- orthorhombic Ru4CoNiAl6 [Cmmm], +2% biaxial strain parallel to (001): DFT-PBEsol longest Ni bond length in the first coordination shell 2.940 angstrom, ε_⊥ (normal to the (001) plane) -1.790 %
- orthorhombic PtNi3 [Pmmm], +0.8% [010] uniaxial strain: DFT-PBEsol longest Ni bond length in the first coordination shell 2.683 angstrom, mean transverse normal strain -0.279 %
- monoclinic PtNi2 [P2/m], +0.5% biaxial strain parallel to (001): DFT-PBEsol longest Ni bond length in the first coordination shell 2.754 angstrom, ε_⊥ (normal to the (001) plane) -0.353 %
- VPtNi [Imm2], -3.6% biaxial strain in the (010) plane: DFT-PBE longest Ni bond length in the first coordination shell 2.646 angstrom, ε_⊥ (normal to the (010) plane) 4.703 %
- monoclinic CoNi3Si4 [Pm], +1% biaxial strain parallel to (100): DFT-PBEsol longest Ni bond length in the first coordination shell 2.724 angstrom, ε_⊥ (normal to the (100) plane) -1.047 %
- Co3Ni [P2/m], +0.5% uniaxial strain along [001]: DFT-PBEsol longest Ni bond length in the first coordination shell 2.464 angstrom, mean transverse normal strain -0.111 %
- orthorhombic RuCoNi3Al5 [Amm2], -1.5% [010] uniaxial strain: DFT-PBE longest Ni bond length in the first coordination shell 2.999 angstrom, mean transverse normal strain 0.428 %
- orthorhombic CoNi3Si8 [Pmmm], -0.75% biaxial strain parallel to (001): DFT-r2SCAN longest Ni bond length in the first coordination shell 2.334 angstrom, ε_⊥ (normal to the (001) plane) 0.497 %
- monoclinic PtCo2NiB4 [Pm], -1% biaxial strain parallel to (100): DFT-r2SCAN longest Ni bond length in the first coordination shell 2.217 angstrom, ε_⊥ (normal to the (100) plane) 1.072 %
- monoclinic PtNi4CuAl6 [Pm], +1.5% [010] uniaxial strain: DFT-PBEsol longest Ni bond length in the first coordination shell 2.964 angstrom, mean transverse normal strain -0.613 %
- orthorhombic ordered CoNiAs1.5P0.5 [Pmm2]: DFT-PBEsol longest Ni bond length in the first coordination shell 2.524 angstrom
- orthorhombic La3Ni4Si4 [Immm], -0.5% biaxial strain parallel to (001): DFT-PBEsol longest Ni bond length in the first coordination shell 2.370 angstrom, ε_⊥ (normal to the (001) plane) 0.505 %
- monoclinic PtPdNi2Si4 [Pm], -0.8% biaxial strain parallel to (001): DFT-PBEsol longest Ni bond length in the first coordination shell 2.800 angstrom, ε_⊥ (normal to the (001) plane) 0.797 %
- monoclinic PtNiGe2 [P2_1/c], -1.2% [001] uniaxial strain: DFT-PBEsol longest Ni bond length in the first coordination shell 2.884 angstrom, mean transverse normal strain 0.472 %
- orthorhombic Fe5Ni [Cmmm], +1% [100] uniaxial strain: DFT-PBEsol longest Ni bond length in the first coordination shell 2.414 angstrom, mean transverse normal strain -0.421 %
- MnP-type nickel monosilicide [Pnma], +1.6% biaxial strain parallel to (001): DFT-PBE longest Ni bond length in the first coordination shell 2.726 angstrom, ε_⊥ (normal to the (001) plane) -1.651 %
- orthorhombic Fe6Co5Ni [Cmmm], +1% biaxial strain parallel to (100): DFT-PBE longest Ni bond length in the first coordination shell 2.479 angstrom, ε_⊥ (normal to the (100) plane) -1.243 %
- orthorhombic trinickel carbide [Pnma], +1.2% [001] uniaxial strain: DFT-r2SCAN longest Ni bond length in the first coordination shell 1.974 angstrom, mean transverse normal strain -0.416 %
- orthorhombic ordered NiGe0.5Si0.5 [Pmc2_1], -1.5% biaxial strain parallel to (001): DFT (LDA) longest Ni bond length in the first coordination shell 2.717 angstrom, ε_⊥ (normal to the (001) plane) 1.871 %
- orthorhombic MnFe2Pt4Ni5 [Pmm2]: DFT-PBEsol longest Ni bond length in the first coordination shell 2.707 angstrom
- orthorhombic MnFeNi2 [Pmmm], -2.4% [001] uniaxial strain: DFT-PBE longest Ni bond length in the first coordination shell 2.616 angstrom, mean transverse normal strain 0.683 %
- PbNi2O3 [Cmmm]: DFT-r2SCAN longest Ni bond length in the first coordination shell 1.892 angstrom
- ZrNiSi2 [Pmn21], +1.5% uniaxial strain along [001]: DFT-PBE longest Ni bond length in the first coordination shell 2.723 angstrom, mean transverse normal strain -0.414 %
- CoPd2NiGe4 [Pm], +0.75% uniaxial strain along [001]: DFT (LDA) longest Ni bond length in the first coordination shell 2.885 angstrom, mean transverse normal strain -0.269 %
- monoclinic PtNi3Si4 [Pm], +1.2% biaxial strain parallel to (010): DFT-PBE longest Ni bond length in the first coordination shell 2.810 angstrom, ε_⊥ (normal to the (010) plane) -1.419 %
- nisbite (nickel diantimonide), -1.5% biaxial strain parallel to (010): DFT-PBE longest Ni bond length in the first coordination shell 2.572 angstrom, ε_⊥ (normal to the (010) plane) 0.868 %
- orthorhombic PdNiGe2 [Pmn2_1], -0.5% [001] uniaxial strain: DFT-PBE longest Ni bond length in the first coordination shell 2.949 angstrom, mean transverse normal strain 0.173 %
- orthorhombic DyLaNi2C4 [Amm2], +2.4% biaxial strain parallel to (001): DFT-PBEsol longest Ni bond length in the first coordination shell 1.978 angstrom, ε_⊥ (normal to the (001) plane) -1.761 %
- monoclinic Co3NiCu4 [C2], -1% biaxial strain parallel to (100): DFT-PBEsol longest Ni bond length in the first coordination shell 2.506 angstrom, ε_⊥ (normal to the (100) plane) 0.658 %
- orthorhombic NiAuSn8 [C222], -1% biaxial strain parallel to (001): DFT (LDA) longest Ni bond length in the first coordination shell 2.672 angstrom, ε_⊥ (normal to the (001) plane) 0.572 %
- monoclinic Li4NiPdAs4 [C2/m], +0.5% biaxial strain parallel to (001): DFT-PBEsol longest Ni bond length in the first coordination shell 2.756 angstrom, ε_⊥ (normal to the (001) plane) -0.209 %
- orthorhombic TaMoCo4Ni2 [Amm2], +1.6% biaxial strain parallel to (010): DFT (LDA) longest Ni bond length in the first coordination shell 2.636 angstrom, ε_⊥ (normal to the (010) plane) -1.190 %